First-principles data

CsN2H5S2O6 (P2_12_12_1, no. 19)
functional: r2SCAN+rVV10
CB effective mass m_n* within the layers: 0.52 m0
electron density-of-states effective mass: 0.55 m0
effective density of states at the conduction band edge at 300 K: 1e+19 per cm³
gap to the next-higher conduction band: 0.01 eV
m_h*: 9.2 m0
in-plane hole effective mass m*_h,∥: 6.2 m0

PdPtCl6 (C2/m)
functional: r2SCAN+rVV10
CB effective mass m_n* within the layers: 1.5 m0
electron density-of-states effective mass: 7.1 m0
effective density of states at the conduction band edge at 300 K: 4.8e+20 per cm³
gap to the next-higher conduction band: 0.10 eV
m_h*: 1.5 m0
in-plane hole effective mass m*_h,∥: 0.98 m0

V2SiTe4 (P2_1/c, no. 14)
functional: r2SCAN+rVV10
CB effective mass m_n* within the layers: 1.8 m0
electron density-of-states effective mass: 4.0 m0
effective density of states at the conduction band edge at 300 K: 2e+20 per cm³
CB1–CB2 separation within the CBM spin channel: 0.00 eV
energy separation to the opposite-spin conduction band minimum: 0.01 eV
m_h*: 2.4 m0

IrCl6F2 (P2_1/c, no. 14)
functional: r2SCAN+rVV10
CB effective mass m_n* within the layers: 4.6 m0
electron density-of-states effective mass: 13 m0
effective density of states at the conduction band edge at 300 K: 1.2e+21 per cm³
CB1–CB2 separation within the CBM spin channel: 0.00 eV
m_h*: 4.6 m0
in-plane hole effective mass m*_h,∥: 3.2 m0